Computed values

## AgCuGa2O4 [P-6m2]
DFT (r2SCAN) results
net magnetic moment: 0.00 μB/atom

## Fe$_{3}$Zn$_{10}$ [Fmm2]
DFT (r2SCAN) results
net magnetic moment: 0.55 μB/atom

## Zr$_{4}$Pt$_{2}$N [Fd$\bar{3}$m]
DFT (r2SCAN) results
net magnetic moment: 0.00 μB/atom

## NaGaH$_{4}$ [Cmcm]
DFT (r2SCAN) results
net magnetic moment: 0.00 μB/atom